Simulation summary

antimony diffusion along the CSL heterointerface of Ru(0001) and Ti-terminated TiN(111) (coincidence-site match of 16:13 surface cells, θ = 13.9°, TiN strain 0.3%, 0.3%) was studied in PBEsol (remark: the same calculation in r2SCAN missed its lab check; an idealized interface), where its energy of substitutional Sb relative to the lowest-energy Sb configuration there equals 0.00 eV and its relative stability of the Sb_Ru–V_Ru pair (energy above the most stable Sb state there) equals 1.43 eV.